Calculated properties

crystal  system  method  remark  log10 uptake-rate ratio, Ru(0001) over SiO2, at 150 °C (lower bound)  log10 uptake-rate ratio, Ru(0001) over SiO2, at 250 °C (lower bound)  log10 uptake-rate ratio, Ru(0001) over SiO2, at 350 °C (lower bound)  log10(uptake rate on Ru(0001) / uptake rate on SiO2) at 150 °C, upper limit  log10(uptake rate on Ru(0001) / uptake rate on SiO2) at 250 °C, upper limit  log10(uptake rate on Ru(0001) / uptake rate on SiO2) at 350 °C, upper limit
bare Ru(0001) surface relative to amorphous SiO2 with 4.1 OH nm⁻²  initial uptake of RuO4 after the inhibitor aniline (100 Pa; a layer with a one-molecule gap in each cell wherever it stays), 10 Pa precursor partial pressure  transition-state theory on optB88-vdW//r2SCAN+rVV10 (no better than guessing on published processes)  r2SCAN+rVV10 missed its lab check on sticking probabilities; first steps on ideal surfaces, not a film's selectivity; one patch of a glass that a learned potential made; the limits are for a further step that takes 1 s or no time; the slab has a lower form; this approach missed its lab check on selectivity; uptake on Ru(0001) may be too high  10.1  9.0  8.2  22.2  21.1  20.3